crystal & case & functional & remark & result \\
\hline
aqueous cleavage of the Ge-Si bond of Ge(OH)2-Si on an edge of a ten-atom cage cut from silicon and capped with H, as on a (100) face, with Si elsewhere (a cluster model of SiGe) by water & microsolvated by 3 additional waters, in pure water, direct adduct-free channel & ωB97M-V/SMD//B3LYP-D4 & this method missed its lab check; no saddle was found, so a constrained structure stands in for it & electronic energy of the first transition state relative to the separated reactants (Ge-O forms, Ge-Si breaks and H transfer) 75.8 kJ/mol \\
H$_{3}$PO$_{4}$-aided Si-O hydrolysis step in aqueous etching of Ga silicate (cluster model Si(OH)$_{3}$-OGa(OH)$_{2}$(H$_{2}$O)) & extra explicit waters: 3, etchant: 1 M, mechanism: associative & ωB97M-V/SMD//B3LYP-D4 & this method missed its lab check; includes the metal's uptake of water; the metal may hold too few waters; forms with a further bridge, which can be much lower, were left out & electronic energy ΔE of transition state 1 (2 hydrogen transfers and Si–O bond formation) referenced to the free reactants -44.4 kJ mol⁻¹; electronic energy of the intermediate (IM, adduct) relative to the separated-reactant asymptote -79.0 kJ mol⁻¹; TS2 electronic energy (Si-O bond breaks, vs. free reactants) -54.4 kJ mol⁻¹ \\